DFT results

Within LDA, BeO with the flat-layer hexagonal structure, held unbuckled (under no external stress) (remark: not checked against measurements) is found to have an energy relative to the wurtzite-type (B4) structure of 335.1 meV per formula unit.